* low-density a-InGaZnO4 (ρ = 5.24 g/cm³), O atom (bonded to 2 In and 1 Ga; 3.41 Å from the defect) at an O vacancy (charge +2; the missing O was bonded to 1 In, 1 Ga and 1 Zn; nearest metals Ga at 2.1 Å, In at 2.4 Å, Zn at 2.4 Å, Zn at 2.8 Å and In at 3.2 Å): DFT-r2SCAN (remark: such values missed their lab check; a learned potential made the glass) nuclear quadrupole coupling constant C_Q of ¹⁷O 5.13 MHz, electric-field-gradient (EFG) asymmetry η 0.68